Computed values

GaAs(100) with a VSi2 overlayer
functional: r²SCAN
interfacial energy γ: 1.68 J/m2

TaPd3 on β-Ga2O3(-201)
functional: r²SCAN
interfacial energy γ: 0.58 J/m2

GaAs(100) with a Ni3B overlayer
functional: r²SCAN
interfacial energy γ: 1.11 J/m2

AlN(10-10) with an YSn3 overlayer
functional: r²SCAN
interfacial energy γ: 1.08 J/m2